First-principles data

compound & case & method & remark & on-site force constant of Sn (softest direction) [eV/Å²] & on-site force constant of Sn (intermediate direction) [eV/Å²] & on-site force constant of Sn (stiffest direction) [eV/Å²] \\
\hline
GaAs (gallium arsenide) & Sn$_{As}$ defect, charge state +1, 2 unpaired electrons & r2SCAN & rough, as its electronic state depends on the k-points; sensitive to a small gap between the defect's levels & 7.7 & 7.7 & 11.4 \\